{"formula": "gas-phase ligand exchange between RhCl(PF3)2 and AlH3 to form RhH(PF3)2 and AlH2Cl", "xc": "ωB97M-V//ωB97X-D3(BJ)", "remark": "not checked against measurements", "molar reaction enthalpy ΔrH at T = 298 K [kJ mol⁻¹]": -72.2, "Gibbs free energy of reaction at 100 °C and 1 bar [kJ mol⁻¹]": -79.6, "Gibbs free energy of reaction at 200 °C and 1 bar [kJ mol⁻¹]": -82.1, "Gibbs free energy of reaction at 300 °C and 1 bar [kJ mol⁻¹]": -84.7, "Gibbs free energy of reaction at 400 °C and 1 bar [kJ mol⁻¹]": -87.3}
{"formula": "clean Al(111)", "case": "C atom (in CH3; bonded to 3 H, and to Al of the surface) of reacted GaMe3 (split into C2H6Ga (on Al) and CH3 (on Al)), surface concentration Γ = 0.91 nm⁻²", "xc": "RPBE ΔSCF on r²SCAN+rVV10 geometries", "remark": "not checked against measurements; other products may be lower", "ΔBE(C 1s) vs. C bonded to 3 H and Ga in GaMe3(g) (adsorbate-free surface work function added) [eV]": -2.47}
{"formula": "O2 interstitial in amorphous InGaZnO4 with a low mass density of 5.24 g cm⁻³", "case": "adjacent to a void, where the charge 0 state is a triplet O2 molecule with no metal bound to either O", "xc": "r2SCAN", "remark": "a learned potential made the glass; not checked against measurements, and a related check on crystals missed; one site in one model; includes a lasting rearrangement of the glass; in a larger cell the conduction band may take its electrons", "Ec − ε(-1/-2) [eV]": -0.18}
{"formula": "beta-Ga2O3", "sg": "C2/m", "case": "W on Ga's site, on the Ga site with 6 O neighbours at a mean 2.00 Å, net spin 1 μB at charge +2 and 2 μB at charge +1", "xc": "r2SCAN", "remark": "from an extrapolated curve; such barriers missed their lab check, and real ones can be far lower", "classical electron capture barrier at charge +2 from the configuration coordinate diagram [eV]": 0.01, "Eb (Marcus), electron capture, q = +2 [eV]": 0.01}